Sc2HfTiSn2 in P-4m2
functional: r2SCAN
largest atomic moment: 0.97 μB
magnetisation: 0.00 T
size of the spin polarisation at Fermi level: 0.00 %
lead of parallel spins over the best other order: -30 meV per magnetic atom

Zr-Cu-Sn compound ZrCuSn in Pnma, no. 62
functional: r2SCAN
volume: 19 Å³ per atom

NaLaSe4 in P4/nbm
functional: perturbation theory (r2SCAN)
electronic permittivity, as AMSET was given it: 7.1

MgCd2Te3 (magnesium cadmium telluride) in Imm2, no. 44
functional: r2SCAN
density: 5.04 g/cm³
energy above competing phases: 1 meV/atom
cohesive energy: 2.51 eV/atom

Na3WN3 (sodium tungsten nitride) in Cc, no. 9
functional: the Bethe-Salpeter equation for an X-ray absorption spectrum (on r2SCAN's bands)
remark: at one of N's 6 sites
cross-section at the first peak of the N K edge by the Bethe-Salpeter equation: 2.72 Mb

Mg2Ti3O8 (magnesium titanium oxide) in P6_3mc, no. 186, gap: HSE06, wavelength: 589, thickness: 500
functional: r2SCAN with independent particles and HSE06's gap
spread of the onset of absorption between polarisations: 0.17 eV
absorption coefficient at 589 nm: 0.00 per μm
limiting solar efficiency of a film 500 nm thick: 0.0 %
electronic permittivity by independent particles: 4.40
Abbe number: 24.1

Y2OS2 in P2_1/c, no. 14
functional: an optimally tuned hybrid (PBE-based, with a spin-orbit correction)
computed excess of the least direct gap over the band gap, by the optimally tuned hybrid: 0.10 eV

SrBiMn2O6 in I4mm
functional: r2SCAN
ratio of the second-greatest to the greatest of the three principal plasma energies: 0.92
share of sunlight that a flat surface absorbs: 72 %
transmittance of daylight through a film 200 nm thick: 11 %
plasmonic quality −ε1/ε2 at 555 nm: 0.00
reflectance at 555 nm: 9 %
contrast of the reflectance between polarisations at 555 nm: 4 points

HfTi3N2 in Amm2
functional: r2SCAN
energy of formation: -1.4 eV per atom

Mg4HgSe5 in R3m
functional: HSE06
lattice thermal conductivity in its best direction at 300 K by the Boltzmann equation in HSE06: 6.48 W/(m K)

RbCu4Se3 (rubidium copper selenide) in P4/mmm, no. 123
functional: r2SCAN+rVV10
volume: 20 Å³ per atom

Li-Ti-Ga compound LiTiGa6 in P4/mmm, no. 123, (113) slab
functional: r2SCAN
surface energy: 0.6 J/m²